First-principles data

When an isolated pair of neutral Mo and Cd atoms (lowest electronic state found, head-on collision, by centre-of-mass energy) is calculated with scalar-relativistic CCSD(T) (remark: not checked against measurements), the r_min(E = 1000 eV) is 0.697 Å and the r_min(E = 3000 eV) is 0.495 Å.
When thermal ALD of IrAl on Al/Ir-terminated IrAl(110) from Ir(acac)(CO)2, then Al(C2H5)3 (doses: 10 Pa for 2 s then 100 Pa for 10 s, with 5 s purges, acac: acetylacetonate) is calculated with a mean-field microkinetic model on r2SCAN+rVV10//rev-vdW-DF2 (worse than guessing on published processes) (remark: this model missed its lab check; growth from the precursor alone may be false; the model has no sink for the precursor's carbon, so any that stays limits growth; no growth of IrAl, with solid Al2O3 favoured; that may be false, as this functional puts deposition too far uphill; not yet steady), the net Al growth per cycle at 100 °C is 0.00 atoms/nm², the net Ir growth per cycle at 100 °C is 0.00 atoms/nm², the net Al growth per cycle at 300 °C is 0.028 atoms/nm² and the net Ir growth per cycle at 300 °C is 0.00 atoms/nm².
When a pair of neutral Co and Os atoms in vacuum (energetically most favorable electronic state identified) is calculated with scalar-relativistic r2SCAN, the ΔE from the lowest to the next-lowest electronic configuration found at R = 1.5 Å is 0.05 eV, the ΔE from the lowest to the next-lowest electronic configuration found at R = 1.6 Å is 0.38 eV, the ΔE from the lowest to the next-lowest electronic configuration found at R = 1.8 Å is 0.64 eV and the ΔE from the lowest to the next-lowest electronic configuration found at R = 2 Å is 0.35 eV.
When the reaction [C6H13S]* + HfCp(NMe2)3 → NMe2* + [C6H13S]Hf(C5H5)(NMe2)2 (HfCp(NMe2)3 = (cyclopentadienyl)tris(dimethylamido)hafnium) at a full inhibitor layer of hexanethiol (bound by HexSH → C6H13S* + ½ H2; 6.1 per nm²) on clean Cu(111) (1.48 nm² surface unit cell) is calculated with optB88-vdW//r2SCAN+rVV10 (remark: not checked against measurements; a structure isn't fully relaxed; a surface atom is drawn up, over an unknown barrier; from a constrained structure, not a true saddle), the E_TS − E(separated reactants) is 2.48 eV and the energy barrier with respect to the adsorbed state is 3.14 eV.